DFT results

When lone cobalt atom on a free-standing one-layer 1T-ZrS₂ membrane with two S vacancies, one in each face and as near each other as possible (relaxed adsorption geometry) is calculated with r2SCAN+rVV10 (remark: the spin state depends on the k-mesh), the site-projected moment of Co (Hirshfeld scheme) is 0.54 μB and the total magnetisation is 1 μB.
When free-standing defect-free graphene with one Co adatom, at 6% biaxial tensile strain (relaxed adsorption geometry) is calculated with r2SCAN+rVV10 (remark: the spin state depends on the k-mesh), the site-projected moment of Co (Hirshfeld scheme) is 1.35 μB and the total magnetisation is 1 μB.